DFT results

Crystal, System, Functional, Remark, Result
fluorinated monoclinic HfO₂(1̄11) surface with 18.3 F atoms per nm², "one impact of a neutral 5 eV Cl atom, incident along the normal, on a line that passes 1.14 Å from F 1.0 Å above the top and 1.30 Å from Hf 0.5 Å below the top, slab at 0 K", PBEsol on r2SCAN geometries, "not checked against measurements; one trajectory, not a mean; too near zero to tell its sign", "net energy change of the relaxed slab plus any departed species at rest, relative to the pristine slab and the free projectile 0.04 eV"
"Si0.5Ge0.5(100)-(2×1), with one Cl on each dimer atom", "one impact of a neutral 25 eV Ar atom, incident along the normal, on a line that passes 0.53 Å from Cl 2.0 Å above the top and 1.22 Å from Ge at the top, slab at 0 K", RPBE on r2SCAN geometries, "not checked against measurements; one trajectory, not a mean", "net energy change of the relaxed slab plus any departed species at rest, relative to the pristine slab and the free projectile 4.30 eV"
p(2×2)-reconstructed clean Si(100) with buckled dimers, "one impact of a neutral 5 eV Cl atom, incident along the normal, on a line that passes 1.79 Å from Si at the top and 0.84 Å from Si 1.4 Å below the top, slab at 0 K", RPBE on r2SCAN geometries, "not checked against measurements; one trajectory, not a mean", "lasting energy change (of the relaxed slab holding the Cl and whatever left it, at rest, over the untouched slab and the free projectile) -3.07 eV"
clean Cu(111), "one impact of a neutral 5 eV Cl atom, incident perpendicular to a 0 K slab, targeted 0.1 Å from the uppermost Cu atom, undeflected path passing 0.10 Å from a top Cu atom and 1.36 Å from one 2.1 Å below the top", r2SCAN+rVV10 on r2SCAN geometries, "not checked against measurements; one trajectory, not a mean", "lasting energy change (of the relaxed slab holding the Cl and whatever left it, at rest, over the untouched slab and the free projectile) -3.67 eV"
bare W(100), "one impact of a neutral 15 eV He atom, incident along the normal, on a line that passes 1.16 Å from W at the top and 1.63 Å from W at the top, slab at 0 K", r2SCAN+rVV10 on r2SCAN geometries, "not checked against measurements; one trajectory, not a mean; too near zero to tell its sign", "net energy change of the relaxed slab plus any departed species at rest, relative to the pristine slab and the free projectile 0.00 eV"